Calculated properties

formula	system	method	remark	nearest-neighbor Ce–C distance [angstrom]	bond-stretching force constant k between Ce and its nearest C neighbor [eV/Å²]	Ce–C distance (2nd to 4th nearest C atoms) [angstrom]	Ce–C stretching force constant for the 2nd to 4th nearest C atoms [eV/Å²]
diamond (carbon)	substitutional Ce dopant, in the q = +2 charge state	DFT-HSE06	from a small supercell, whose images affect the defect strongly	1.84	30.3	1.99	23.8